DFT results

cubic perovskite lanthanum manganite by WC => magnetic moment 0.70 μB/atom
MnFePtNi (P3m1) by DFT-r2SCAN => magnetic moment 1.81 μB/atom
RbFe2Bi2 (I4/mmm), ferromagnetic order by PW91 => magnetic moment 0.88 μB/atom
Ce2RuInO6 (P4/mmm) by DFT (LDA) (remark: doubtful) => magnetic moment 0.12 μB/atom
MnFeCo (I4mm), uniaxial strain ∥ [100]: +2%, transverse dimensions constant by DFT-PBEsol => magnetic moment 2.16 μB/atom
CoFe (Cm) by DFT (LDA) => magnetic moment 2.21 μB/atom; vs observed: CoFe (phase not stated): saturation moment per atom = 2.4 μB (293 K)
ReAu2Cl6 (R-3) by DFT (LDA) (remark: not the ground state) => magnetic moment 0.09 μB/atom
Cu2NiS3 (P-6m2) by DFT-PBE => magnetic moment 0.06 μB/atom